DFT results

1. trigonal CdS₂SeZn₂ in P3m1, (11-20) surface, 7.9 Å film: vdW-DF (remark: doubtful: it includes the strain energy of another functional's geometry) surface energy σ 0.36 J/m²
2. tetragonal C₂GeSi₃ in I-4m2, (100) surface, 6.5 Å film: DFT-PBEsol E_vac − EF 4.58 eV
3. monoclinic Mo₃SSe₃Te₂ in Cm, two-dimensional crystal, 2 layers: PBE+D3(BJ) cleavage energy Ecl 0.54 J/m²
4. cubic NSc: DFT-PBE DOS near EF (about ±0.4 eV) 0.034 states/eV per atom, Hill shear modulus 154.8 GPa, VRH-averaged elastic modulus E 368.9 GPa, elastic modulus C11 383.3 GPa, elastic modulus C12 107.3 GPa, elastic modulus C44 167.2 GPa